2D SnSe (monolayer, SnS prototype), at +4% strain along the zigzag axis with the other axis held, uniform polarization reversal at fixed lattice, s is the path length over all atoms by r2SCAN+rVV10 (remark: not checked against measurements) -> energy relative to the start at s = 0.11 Å 9.8 meV per 4-atom cell, energy relative to the start at s = 0.24 Å 31.4 meV per 4-atom cell, energy relative to the start at s = 0.34 Å 42.9 meV per 4-atom cell, energy relative to the start at s = 0.47 Å 45.4 meV per 4-atom cell, energy relative to the start at s = 0.56 Å 44.3 meV per 4-atom cell